Simulation summary

Formula & Space group & Case & Theory & Mean atomic volume [Å^3/atom] \\
\hline
orthorhombic HfO$_{4}$Sn & Cmmm & (001)-plane biaxial strain: -1.5% & DFT (PBEsol) & 12.1 \\